| Crystal | Space group | Case | Theory | Result | measured |
|---|---|---|---|---|---|
| Al2 In1 P3 | Imm2 | (0 1 0) face, 11.9 Å thick film | DFT-PBE | theoretical band gap 1.11 eV | - |
| CsCl-type CsI | Pm-3m | (110) surface, 6.4 Å film | DFT-r2SCAN | electron affinity 1.00 eV | CsI (Pm-3m): electron affinity 0.1 eV |
| Al3 Ni1 Pt1 Ti1 | Amm2 | (0 1 0) face, 5.8 Å thick film | DFT-r2SCAN | density of states within about 0.2 eV of the Fermi level 0.555 states/eV per atom | - |
| C1 Cr1 N3 Ti3 | Cm | - | PET-OMat-S (machine-learned potential) | volume 9.5 Å³/atom | - |